DFT results

r²SCAN+rVV10 predicts that Si8Te7S (R3m) has a MFP below which phonons contribute 50% of κ$_{lat}$ at 300 K (r²SCAN, BTE) of 27.9 nm and a proportion of heat-carrying phonon scattering due to four-phonon interactions in an r2SCAN BTE calculation at 300 K of 5.8 %. DFT-r2SCAN predicts that hexagonal GdInO$_{3}$ (P6$_{3}$cm) has a MFP below which phonons contribute 50% of κ$_{lat}$ at 300 K (r²SCAN, BTE) of 138.1 nm and a proportion of heat-carrying phonon scattering due to four-phonon interactions in an r2SCAN BTE calculation at 300 K of 3.4 %. DFT-r2SCAN predicts that monoclinic Y$_{4}$In$_{2}$O (P2$_{1}$/m) has a MFP below which phonons contribute 50% of κ$_{lat}$ at 300 K (r²SCAN, BTE) of 23.3 nm and a proportion of heat-carrying phonon scattering due to four-phonon interactions in an r2SCAN BTE calculation at 300 K of 6.9 %. DFT-r2SCAN predicts that CuCrHfSe4 (Imma) has a MFP below which phonons contribute 50% of κ$_{lat}$ at 300 K (r²SCAN, BTE) of 115.8 nm and a proportion of heat-carrying phonon scattering due to four-phonon interactions in an r2SCAN BTE calculation at 300 K of 9.9 %. DFT-r2SCAN predicts that monoclinic YNbO$_{2}$(SeO$_{3}$)$_{2}$ (P2$_{1}$/c) has a MFP below which phonons contribute 50% of κ$_{lat}$ at 300 K (r²SCAN, BTE) of 5.5 nm, an average lattice thermal conductivity κ$_{L}$ at 300 K without isotope scattering (Boltzmann transport equation, r2SCAN) of 0.91 W/(m K), a proportion of heat-carrying phonon scattering due to four-phonon interactions in an r2SCAN BTE calculation at 300 K of 33.7 % and a lattice thermal conductivity along the most conductive direction at 300 K (BTE, r2SCAN) of 1.18 W/(m K). DFT-r2SCAN gives FeTi2O5 (Cmcm) a MFP below which phonons contribute 50% of κ$_{lat}$ at 300 K (r²SCAN, BTE) of 44.3 nm and a proportion of heat-carrying phonon scattering due to four-phonon interactions in an r2SCAN BTE calculation at 300 K of 9.7 %. DFT-r2SCAN gives tetragonal Ca$_{2}$PbSiN$_{4}$ (I-42m) a MFP below which phonons contribute 50% of κ$_{lat}$ at 300 K (r²SCAN, BTE) of 31.6 nm and a proportion of heat-carrying phonon scattering due to four-phonon interactions in an r2SCAN BTE calculation at 300 K of 4.4 %. DFT-r2SCAN predicts that monoclinic CuAuTeSe$_{3}$ (P2$_{1}$/m) has a MFP below which phonons contribute 50% of κ$_{lat}$ at 300 K (r²SCAN, BTE) of 51.8 nm, a proportion of heat-carrying phonon scattering due to four-phonon interactions in an r2SCAN BTE calculation at 300 K of 8.5 % and a fraction of bulk lattice thermal conductivity retained at a grain size of 50 nm at 300 K (r2SCAN) of 50.3 %.